Simulation summary

Formula; System; Method; Remark; Result
clean Ru(0001); "reaction [C4H10O3P]H* + Hf(NEtMe)4 → [C4H10O3P]Hf(NEtMe)3* + HNEtMe (Hf(NEtMe)4 = tetrakis(ethylmethylamido)hafnium) at a full inhibitor layer of butylphosphonic acid (bound by BuPO3H2 → PC4H10O3* + ½ H2; 5.7 per nm²), 1.57 nm² cell, gas at 10 Pa"; transition-state theory on optB88-vdW//r²SCAN+rVV10; "not checked against measurements; a lower path may exist; from a constrained structure, not a true saddle; the final products' energy is unknown; the reference layer relaxed to a lower form; with estimated vibrations"; "log10 of the net rate per site in s⁻¹ at 150 °C, ignoring competing reactions -80.2; log10 of the net rate per site in s⁻¹ at 250 °C, ignoring competing reactions -66.2; log10 of the net rate per site in s⁻¹ at 350 °C, ignoring competing reactions -56.7"
OH-terminated amorphous HfO₂ (6.7 OH nm⁻²); "reaction [C4H9S]* + Hf(NEtMe)4 → NEtMe* + [C4H9S]Hf(NEtMe)3 (Hf(NEtMe)4 = tetrakis(ethylmethylamido)hafnium) at a full inhibitor layer of butanethiol (bound by BuSH + OH* → C4H9S* + H2O; 3.3 per nm²), 1.19 nm² cell, gas at 10 Pa"; transition-state theory on rev-vdW-DF2//r²SCAN+rVV10; "not checked against measurements; from a constrained structure, not a true saddle; one patch of a glass that a learned potential made; with estimated vibrations"; "log10 of the net rate per site in s⁻¹ at 150 °C, ignoring competing reactions -13.4; log10 of the net rate per site in s⁻¹ at 250 °C, ignoring competing reactions -12.3; log10 of the net rate per site in s⁻¹ at 350 °C, ignoring competing reactions -11.4"
amorphous Si3N4 with 4.3 NH2 and 4.3 NH per nm²; "reaction C6H4N3* + H2O → benzotriazole + OH* at a full inhibitor layer of benzotriazole (bound by benzotriazole + NH2* → C6H4N3* + NH3; 3.4 per nm²), 1.16 nm² cell, gas at 10 Pa"; transition-state theory on ωB97M-V//r²SCAN+rVV10; "r2SCAN+rVV10 missed its lab check on layers' densities and losses; its edge-sharing tetrahedra may be unusually reactive; one patch of a glass that a learned potential made; the loss may only thin the layer; the saddle covers only part of the step; the slab has a lower form; the top comes before the co-reactant splits"; "log10 of the net rate per site in s⁻¹ at 150 °C, ignoring competing reactions -14.3; log10 of the net rate per site in s⁻¹ at 250 °C, ignoring competing reactions -11.6; log10 of the net rate per site in s⁻¹ at 350 °C, ignoring competing reactions -9.7; log10 of the net rate per site in s⁻¹ at 450 °C, ignoring competing reactions -8.4"
bare TiN(100); "reaction Ru(tmm)(CO)3 → Ru(tmm)(CO)2* + CO* (Ru(tmm)(CO)3 = tricarbonyl(trimethylenemethane)ruthenium) at a full inhibitor layer of HCOOH (bound by HCOOH → CHO2* + ½ H2; 5.6 per nm²), less one molecule per cell,, 1.78 nm² cell, gas at 10 Pa"; transition-state theory on optB88-vdW//r²SCAN+rVV10; "not checked against measurements; from a constrained structure, not a true saddle; its electronic state is in doubt; the product can fall back, so it assumes a further step that takes 1 s; the top may be a constrained point on the way into the layer; with estimated vibrations"; "log10 of the net rate per site in s⁻¹ at 150 °C, ignoring competing reactions -12.7; log10 of the net rate per site in s⁻¹ at 250 °C, ignoring competing reactions -12.9; log10 of the net rate per site in s⁻¹ at 350 °C, ignoring competing reactions -13.0"
OH-terminated amorphous Al₂O₃ (7.2 OH nm⁻²); "reaction O-[C3H9Si]* + Mo(MeCp)(CO)2(NO) → O-Mo(CO)2(NO)* + [C3H9Si]MeCp (Mo(MeCp)(CO)2(NO) = dicarbonyl(methylcyclopentadienyl)(nitrosyl)molybdenum) at a full inhibitor layer of (dimethylamino)trimethylsilane (bound by SiMe3(NMe2) + H* → SiC3H9* + C2H7N; 2.7 per nm²), less one molecule per cell,, 1.11 nm² cell, gas at 10 Pa"; transition-state theory on HSE06-D3(BJ)//r²SCAN+rVV10; "not checked against measurements; one patch of a glass that a learned potential made; the slab has a lower form; with estimated vibrations"; "log10 of the net rate per site in s⁻¹ at 150 °C, ignoring competing reactions -31.5; log10 of the net rate per site in s⁻¹ at 250 °C, ignoring competing reactions -26.0; log10 of the net rate per site in s⁻¹ at 350 °C, ignoring competing reactions -22.2"
OH-terminated amorphous TiO₂ (4.1 OH nm⁻²); "reaction [C2H3O2]* + MoO2Cl2 → Cl* + [C2H3O2]MoO2Cl* at a full inhibitor layer of acetic acid (bound by AcOH + OH* → C2H3O2* + H2O; 4.1 per nm²), less one molecule per cell,, 1.46 nm² cell, gas at 10 Pa"; transition-state theory on HSE06-D3(BJ)//r²SCAN+rVV10; "not checked against measurements; from a constrained structure, not a true saddle; one patch of a glass that a learned potential made; the product can fall back, so it assumes a further step that takes 1 s; with estimated vibrations"; "log10 of the net rate per site in s⁻¹ at 250 °C, ignoring competing reactions -8.2; log10 of the net rate per site in s⁻¹ at 400 °C, ignoring competing reactions -9.5; log10 of the net rate per site in s⁻¹ at 550 °C, ignoring competing reactions -10.3"
bare W(110); "reaction [C2H3O2]* + HfCp(NMe2)3 → NMe2* + [C2H3O2]Hf(C5H5)(NMe2)2* (HfCp(NMe2)3 = (cyclopentadienyl)tris(dimethylamido)hafnium) at a full inhibitor layer of acetic acid (bound by AcOH → C2H3O2* + ½ H2; 7.4 per nm²), 1.48 nm² cell, gas at 10 Pa"; transition-state theory on r²SCAN+rVV10; "not checked against measurements; from a constrained structure, not a true saddle; the final products' energy is unknown; with estimated vibrations"; "log10 of the net rate per site in s⁻¹ at 150 °C, ignoring competing reactions -99.2; log10 of the net rate per site in s⁻¹ at 250 °C, ignoring competing reactions -81.6; log10 of the net rate per site in s⁻¹ at 350 °C, ignoring competing reactions -69.7"
bare Mo(110); "reaction HfCl4 → HfCl3* + Cl* at a full inhibitor layer of butylphosphonic acid (bound by BuPO3H2 → PC4H10O3* + ½ H2; 5.9 per nm²), less one molecule per cell,, 1.54 nm² cell, gas at 10 Pa"; transition-state theory on rev-vdW-DF2//r²SCAN+rVV10; "not checked against measurements; a lower path may exist; an unconfirmed saddle; the product can fall back, so it assumes a further step that takes 1 s; the reference layer relaxed to a lower form; the top may be a constrained point on the way into the layer; with estimated vibrations"; "log10 of the net rate per site in s⁻¹ at 150 °C, ignoring competing reactions -31.5; log10 of the net rate per site in s⁻¹ at 250 °C, ignoring competing reactions -28.1; log10 of the net rate per site in s⁻¹ at 350 °C, ignoring competing reactions -25.7"